Relaxed structures from a DFT study of Sn on In's site at the P core of the 90° Shockley partial in InP (F-43m)

They can include metastable forms and reference structures, such as a clean host or a free molecule. Learned potentials proposed many of the starting structures, and made any amorphous part.

The defect in the dipole's cell (In287P288Sn, charge -1), relaxed in r2SCAN:
576
Lattice="20.4103 -20.5032 0.021 22.9027 20.5032 -0.0398 0 0 16.707" pbc="T T T"
In 28.277 -9.818 0.001
P 21.141 -7.26 0.008
P 28.302 -7.265 0.014
In 8.947 -6.366 0.007
In 23.552 -6.396 0.011
In 30.702 -6.428 0.034
P 30.78 -3.865 0.028
P 8.848 -3.812 0.008
P 23.707 -3.835 0.013
In 18.931 -2.982 0.007
In 26.12 -2.957 0.015
P 19.385 -0.451 0.007
In 8.186 0.404 0.031
In 21.798 0.437 0.005
P 22.081 2.988 0.004
P 15.005 3.103 -0.012
In 17.379 3.904 0.001
In 24.501 3.855 0.005
P 17.441 6.448 0.004
P 24.604 6.413 0
P 31.886 6.369 0.008
In 19.833 7.284 0
In 27.027 7.255 0.001
In 34.306 7.261 -0.026
P 12.645 9.793 -0.002
P 19.838 9.834 0.002
P 27.054 9.819 -0.011
In 15.034 10.644 0.036
In 22.234 10.693 -0.012
In 29.47 10.686 -0.005
P 22.177 13.25 -0.024
P 29.436 13.249 -0.025
In 17.38 14.032 -0.011
In 24.582 14.101 -0.03
P 3.535 -0.443 0.061
In 31.882 3.785 0.057
P 14.989 13.195 0.094
In 14.549 0.591 0.203
In 33.179 -3.054 0.255
P 33.958 -0.572 0.767
In 12.058 0.592 1.464
P 36.009 -0.618 1.674
P 12.753 -3.717 1.926
In 12.671 -6.295 2.025
In 25.455 0.428 2.045
In 40.839 0.446 2.029
P 11.426 3.034 2.014
In 35.527 3.733 2.041
In 6.756 3.893 2.029
P 35.515 6.332 2.046
In 9.066 7.281 2.033
P 20.831 16.642 2.041
In 23.218 17.509 2.036
P 22.836 20.055 2.036
P 17.622 -17.506 2.072
In 20.032 -16.649 2.083
P 19.912 -14.094 2.085
P 27.083 -14.063 2.067
In 15.033 -13.26 2.083
In 22.319 -13.241 2.088
P 15.037 -10.68 2.084
P 22.287 -10.683 2.089
P 29.448 -10.681 2.084
In 31.857 -9.889 2.1
In 10.213 -9.759 2.103
In 17.464 -9.821 2.09
In 24.688 -9.818 2.094
P 17.517 -7.255 2.099
P 24.729 -7.262 2.096
P 31.835 -7.35 2.112
P 10.229 -7.173 2.094
In 19.944 -6.402 2.096
In 27.131 -6.409 2.102
P 5.218 -3.819 2.096
P 20.101 -3.842 2.104
P 27.258 -3.849 2.096
In 36.481 -3.131 2.086
In 22.528 -2.965 2.092
In 29.663 -3.002 2.124
In 7.642 -2.917 2.134
In 15.28 -2.926 2.062
P 30.285 -0.486 2.058
P 15.914 -0.442 2.122
P 22.991 -0.429 2.085
In 4.786 0.428 2.124
In 18.288 0.427 2.116
P 33.053 2.861 2.147
P 4.392 2.974 2.064
P 18.51 2.985 2.089
P 25.727 2.984 2.079
In 28.188 3.803 2.085
In 13.788 3.938 2.051
In 20.905 3.853 2.094
P 21.006 6.411 2.09
P 28.253 6.378 2.08
P 13.842 6.471 2.086
In 30.683 7.239 2.106
In 16.246 7.261 2.095
In 23.408 7.276 2.088
P 16.244 9.805 2.109
P 23.434 9.836 2.079
P 30.705 9.822 2.08
In 18.632 10.665 2.092
In 25.846 10.691 2.076
P 18.577 13.217 2.087
P 25.808 13.254 2.062
In 20.962 14.086 2.067
In 28.223 14.125 2.067
In 34.205 -6.489 2.228
P 7.239 -0.379 2.249
P 34.115 -3.941 2.417
Sn 32.729 0.295 2.863
P 12.324 -0.421 3.856
P 39.541 -0.436 4.037
In 37.039 0.419 3.974
P 13.859 -7.18 4.146
In 11.643 -2.885 4.086
In 1.134 0.429 4.137
In 29.026 0.385 4.096
P 14.926 2.97 4.124
P 36.836 2.971 4.113
P 7.876 3.098 4.139
In 39.275 3.832 4.11
In 10.267 3.933 4.113
P 10.256 6.473 4.122
In 34.314 7.242 4.141
P 29.506 13.311 4.148
In 24.57 14.089 4.147
P 24.432 16.644 4.129
In 19.626 17.529 4.114
P 21.225 -17.523 4.169
In 23.626 -16.665 4.176
P 16.272 -14.107 4.166
P 23.504 -14.111 4.176
In 18.692 -13.251 4.17
In 25.9 -13.257 4.173
P 11.42 -10.674 4.181
P 18.673 -10.69 4.173
P 25.85 -10.706 4.179
In 28.248 -9.876 4.177
In 13.833 -9.764 4.163
In 21.086 -9.834 4.176
P 21.137 -7.274 4.178
P 28.243 -7.336 4.193
In 30.652 -6.572 4.208
In 16.31 -6.364 4.182
In 23.543 -6.403 4.178
In 9.027 -6.238 4.185
P 30.592 -4.049 4.229
P 37.692 -3.897 4.18
P 16.431 -3.801 4.193
P 23.688 -3.846 4.174
P 9.063 -3.632 4.192
In 3.933 -2.994 4.174
In 18.9 -2.964 4.185
In 26.098 -2.978 4.171
P 3.538 -0.451 4.165
P 19.372 -0.434 4.242
P 26.573 -0.445 4.168
In 14.721 0.398 4.198
In 21.806 0.432 4.187
P 29.392 2.936 4.195
P 22.095 2.985 4.174
In 17.314 3.831 4.17
In 24.517 3.849 4.165
In 31.878 3.764 4.237
P 31.889 6.348 4.209
P 17.407 6.39 4.184
P 24.62 6.414 4.167
In 19.803 7.25 4.177
In 12.653 7.282 4.173
In 27.043 7.268 4.163
P 12.639 9.818 4.179
P 19.823 9.806 4.177
P 27.081 9.841 4.158
In 15.047 10.611 4.202
In 22.219 10.675 4.168
In 29.501 10.728 4.162
P 15.018 13.147 4.245
P 22.168 13.232 4.155
In 17.38 14.05 4.181
In 8.364 0.581 4.378
In 32.892 -3.136 4.578
In 10.848 0.584 5.652
P 36.079 -0.504 6.127
In 40.813 0.427 6.12
P 17.59 -17.523 6.242
P 15.05 -10.655 6.247
P 30.036 -0.719 6.209
In 25.392 0.444 6.248
P 11.433 3.033 6.177
In 35.638 3.848 6.247
In 13.824 3.853 6.228
P 13.835 6.408 6.244
P 35.555 6.41 6.235
In 9.063 7.263 6.224
In 25.843 10.676 6.244
P 25.799 13.237 6.233
In 20.961 14.093 6.239
In 28.213 14.101 6.229
P 20.822 16.651 6.209
In 23.211 17.517 6.213
P 22.847 20.068 6.175
In 20.008 -16.67 6.254
P 19.893 -14.113 6.262
P 27.078 -14.077 6.275
In 22.302 -13.265 6.265
In 15.069 -13.222 6.255
P 22.26 -10.708 6.268
P 29.442 -10.697 6.267
In 24.658 -9.854 6.265
In 31.846 -9.892 6.292
In 10.214 -9.769 6.269
In 17.476 -9.816 6.26
P 31.835 -7.36 6.309
P 17.526 -7.256 6.256
P 24.67 -7.306 6.275
P 10.228 -7.181 6.27
In 27.071 -6.498 6.284
In 19.95 -6.406 6.265
In 12.668 -6.301 6.259
P 27.08 -3.956 6.292
P 20.103 -3.85 6.261
P 5.198 -3.849 6.252
P 12.74 -3.717 6.268
In 29.46 -3.213 6.341
In 36.497 -3.053 6.262
In 22.529 -2.98 6.266
In 7.609 -2.925 6.257
In 15.247 -2.913 6.303
P 32.149 -1.225 6.287
P 6.992 -0.438 6.31
P 22.974 -0.444 6.267
In 4.624 0.418 6.288
In 18.128 0.43 6.315
P 4.379 2.975 6.25
P 18.488 2.976 6.262
P 25.702 2.993 6.261
In 20.896 3.836 6.257
In 28.149 3.831 6.256
In 6.754 3.878 6.255
P 21.001 6.398 6.262
P 28.239 6.397 6.259
In 16.228 7.248 6.274
In 23.406 7.261 6.254
In 30.669 7.252 6.28
P 16.233 9.797 6.298
P 23.432 9.822 6.252
P 30.701 9.83 6.253
In 18.625 10.651 6.265
P 18.581 13.202 6.26
In 34.244 -6.592 6.377
P 15.665 -0.378 6.421
P 33.209 2.971 6.368
P 34.231 -4.075 6.483
In 33.825 0.542 6.855
P 10.577 -0.438 8.03
In 37.364 0.39 8.143
P 21.211 -17.529 8.343
P 16.273 -14.097 8.348
In 25.885 -13.222 8.349
In 13.837 -9.803 8.344
P 13.89 -7.232 8.323
In 16.33 -6.398 8.349
P 37.682 -3.921 8.348
P 16.482 -3.844 8.348
In 3.958 -2.983 8.348
In 11.268 -2.906 8.258
P 39.757 -0.457 8.256
P 26.549 -0.446 8.333
In 1.107 0.42 8.338
In 21.782 0.434 8.336
In 29.012 0.39 8.309
P 29.369 2.939 8.335
P 36.865 2.929 8.318
P 7.932 2.975 8.321
P 15.005 3.103 8.34
In 39.277 3.844 8.306
In 10.294 3.885 8.278
In 24.498 3.853 8.348
P 10.253 6.431 8.306
P 24.603 6.412 8.348
In 12.654 7.24 8.332
In 34.3 7.244 8.33
In 27.025 7.256 8.347
P 12.644 9.779 8.346
P 27.052 9.82 8.339
In 22.233 10.69 8.34
In 29.471 10.679 8.344
P 22.176 13.248 8.328
P 29.437 13.243 8.326
In 17.376 14.035 8.343
In 24.581 14.1 8.321
P 24.449 16.656 8.3
In 19.628 17.49 8.311
In 23.608 -16.67 8.354
P 23.501 -14.112 8.354
In 18.693 -13.246 8.353
P 11.412 -10.672 8.363
P 18.665 -10.684 8.355
P 25.853 -10.678 8.355
In 28.258 -9.857 8.356
In 21.08 -9.832 8.358
P 21.12 -7.273 8.363
P 28.269 -7.313 8.369
In 30.676 -6.51 8.403
In 8.947 -6.368 8.36
In 23.528 -6.411 8.368
P 30.717 -3.984 8.402
P 23.654 -3.852 8.375
P 8.849 -3.814 8.361
In 18.928 -2.987 8.357
In 26.056 -2.978 8.386
In 33.033 -2.887 8.41
P 19.373 -0.455 8.351
P 3.533 -0.446 8.409
In 8.186 0.4 8.384
P 22.078 2.985 8.351
In 31.845 3.761 8.43
In 17.381 3.899 8.355
P 31.876 6.348 8.37
P 17.441 6.443 8.362
In 19.833 7.28 8.353
P 19.837 9.831 8.354
In 15.039 10.614 8.399
P 15.003 13.155 8.464
In 14.552 0.59 8.555
P 34.058 -0.53 9.301
In 12.061 0.59 9.818
P 36.099 -0.604 10.138
P 12.752 -3.719 10.28
P 17.62 -17.51 10.422
In 20.03 -16.654 10.434
P 19.909 -14.099 10.438
P 27.08 -14.071 10.422
In 15.023 -13.27 10.438
In 22.315 -13.248 10.441
P 15.03 -10.689 10.438
P 22.278 -10.692 10.443
P 29.447 -10.694 10.439
In 17.457 -9.828 10.445
In 24.678 -9.831 10.447
P 10.228 -7.176 10.447
In 12.67 -6.297 10.378
P 5.218 -3.819 10.448
In 36.447 -3.147 10.435
In 15.281 -2.928 10.415
P 30.066 -0.535 10.405
P 22.912 -0.433 10.446
In 25.34 0.445 10.405
In 40.858 0.444 10.369
P 4.389 2.97 10.417
P 11.427 3.032 10.369
P 18.511 2.981 10.444
P 25.703 2.99 10.436
In 35.53 3.71 10.408
In 20.906 3.848 10.446
In 28.162 3.821 10.438
In 6.754 3.887 10.383
In 13.789 3.936 10.406
P 35.504 6.314 10.405
P 21.007 6.407 10.443
P 28.241 6.39 10.435
P 13.841 6.469 10.441
In 9.064 7.27 10.389
In 23.408 7.274 10.439
P 23.434 9.834 10.432
P 30.703 9.822 10.433
In 18.632 10.663 10.445
In 25.845 10.691 10.427
P 18.577 13.214 10.439
P 25.807 13.254 10.415
In 20.963 14.081 10.421
In 28.223 14.124 10.417
P 20.834 16.637 10.397
In 23.22 17.505 10.391
P 22.85 20.052 10.384
In 31.862 -9.917 10.456
In 10.212 -9.762 10.456
P 31.847 -7.388 10.47
P 17.507 -7.262 10.454
P 24.708 -7.277 10.451
In 19.933 -6.41 10.454
In 27.11 -6.436 10.451
P 27.207 -3.879 10.457
P 20.079 -3.85 10.465
In 29.615 -3.081 10.469
In 22.5 -2.974 10.461
In 7.642 -2.917 10.487
P 15.915 -0.443 10.476
In 4.783 0.425 10.475
In 18.291 0.423 10.47
In 30.675 7.238 10.463
In 16.246 7.257 10.456
P 16.245 9.8 10.48
In 34.196 -6.455 10.552
P 34.055 -3.914 10.6
P 7.237 -0.38 10.602
P 33.016 2.895 10.571
In 32.386 0.403 10.99
P 12.327 -0.421 12.21
In 37.15 0.445 12.322
In 11.644 -2.884 12.439
P 39.609 -0.436 12.402
In 28.853 0.407 12.424
P 21.226 -17.523 12.521
In 23.626 -16.665 12.529
P 16.278 -14.098 12.52
P 23.505 -14.111 12.529
In 25.9 -13.257 12.527
In 18.698 -13.246 12.525
P 11.418 -10.676 12.535
P 18.674 -10.686 12.528
P 25.851 -10.706 12.533
In 28.249 -9.88 12.529
In 13.831 -9.766 12.517
In 21.088 -9.833 12.532
P 21.134 -7.274 12.535
P 28.242 -7.34 12.541
P 13.856 -7.182 12.501
In 16.306 -6.365 12.538
In 23.54 -6.406 12.537
In 9.027 -6.236 12.538
P 30.639 -4.084 12.548
P 23.678 -3.85 12.539
P 37.678 -3.908 12.524
P 9.064 -3.63 12.546
In 3.933 -2.995 12.528
In 18.891 -2.966 12.549
In 26.084 -2.989 12.539
P 3.541 -0.451 12.52
P 26.455 -0.444 12.515
In 1.138 0.43 12.491
P 29.358 2.939 12.543
P 14.927 2.97 12.48
P 22.088 2.987 12.535
P 36.858 2.984 12.477
P 7.876 3.099 12.494
In 17.316 3.828 12.527
In 39.292 3.846 12.465
In 10.267 3.933 12.467
In 24.507 3.855 12.527
P 17.41 6.387 12.544
P 24.617 6.418 12.525
P 10.258 6.474 12.479
In 19.805 7.248 12.531
In 34.308 7.239 12.498
In 12.656 7.28 12.531
In 27.037 7.276 12.522
P 12.641 9.816 12.542
P 19.825 9.804 12.531
P 27.078 9.847 12.513
In 22.22 10.673 12.522
In 29.499 10.734 12.513
P 22.169 13.23 12.51
P 29.505 13.316 12.5
In 17.379 14.044 12.532
In 24.571 14.088 12.502
P 24.433 16.643 12.485
In 19.616 17.519 12.465
In 30.656 -6.603 12.553
P 16.425 -3.802 12.55
P 19.358 -0.435 12.608
In 14.724 0.398 12.553
In 21.786 0.436 12.569
In 31.845 3.786 12.649
P 31.875 6.366 12.577
In 15.038 10.641 12.557
P 15.001 13.183 12.59
In 8.362 0.582 12.732
In 32.943 -3.139 12.774
P 32.261 -0.655 13.456
In 10.848 0.585 14.005
P 30.207 -0.633 14.336
P 36.166 -0.491 14.442
In 40.845 0.435 14.488
P 11.434 3.033 14.532
P 22.867 20.07 14.539
P 17.604 -17.516 14.597
In 20.02 -16.661 14.608
P 19.904 -14.103 14.615
P 27.082 -14.07 14.629
In 22.313 -13.252 14.619
In 15.074 -13.216 14.609
P 22.277 -10.693 14.622
P 29.448 -10.684 14.622
P 15.053 -10.65 14.601
In 10.214 -9.763 14.622
In 17.48 -9.811 14.614
In 24.677 -9.83 14.618
P 17.529 -7.252 14.611
P 24.706 -7.277 14.627
P 10.228 -7.176 14.623
In 19.954 -6.402 14.623
In 27.11 -6.448 14.63
In 12.668 -6.298 14.613
P 27.194 -3.895 14.634
P 5.199 -3.847 14.607
P 20.107 -3.847 14.622
P 12.739 -3.715 14.623
In 29.591 -3.124 14.612
In 22.533 -2.975 14.633
In 36.501 -3.044 14.604
In 7.61 -2.923 14.611
P 22.978 -0.439 14.642
In 4.623 0.421 14.644
In 25.398 0.45 14.646
P 4.381 2.979 14.605
P 18.488 2.976 14.62
P 25.698 2.999 14.623
In 20.895 3.839 14.618
In 28.141 3.838 14.612
In 6.756 3.883 14.609
In 13.825 3.854 14.583
In 35.648 3.858 14.601
P 13.837 6.41 14.602
P 21.002 6.4 14.619
P 28.237 6.405 14.615
P 35.559 6.418 14.589
In 9.067 7.273 14.579
In 16.226 7.26 14.626
In 23.406 7.263 14.612
In 30.662 7.276 14.641
P 16.228 9.812 14.648
P 23.433 9.824 14.608
P 30.697 9.849 14.609
In 18.627 10.65 14.618
In 25.844 10.678 14.602
P 18.581 13.201 14.612
P 25.799 13.238 14.589
In 20.961 14.092 14.593
In 28.213 14.103 14.583
P 20.818 16.65 14.562
In 23.21 17.516 14.568
In 31.853 -9.877 14.652
P 31.844 -7.34 14.666
In 34.234 -6.515 14.714
In 15.245 -2.912 14.66
P 6.992 -0.435 14.666
In 18.126 0.43 14.683
P 33.229 2.956 14.723
P 34.181 -3.973 14.807
P 15.664 -0.377 14.78
In 33.88 0.481 15.072
P 10.576 -0.436 16.382
In 37.379 0.419 16.482
In 11.267 -2.904 16.612
P 39.759 -0.45 16.613
In 29.222 0.404 16.626
In 10.294 3.891 16.631
P 21.217 -17.523 16.7
In 23.614 -16.66 16.709
P 16.284 -14.085 16.701
P 23.511 -14.1 16.708
In 18.703 -13.235 16.706
In 25.895 -13.203 16.702
P 11.416 -10.659 16.716
P 18.677 -10.673 16.708
P 25.872 -10.654 16.709
In 13.842 -9.795 16.697
In 21.092 -9.821 16.71
P 13.893 -7.226 16.677
In 16.334 -6.393 16.704
P 37.675 -3.924 16.693
P 16.485 -3.84 16.703
In 3.958 -2.982 16.703
P 26.701 -0.436 16.658
In 1.112 0.425 16.704
P 36.884 2.95 16.671
P 7.934 2.979 16.675
P 29.41 2.962 16.672
In 39.294 3.858 16.658
P 10.255 6.438 16.66
In 12.656 7.251 16.687
P 24.449 16.658 16.655
In 19.624 17.494 16.661
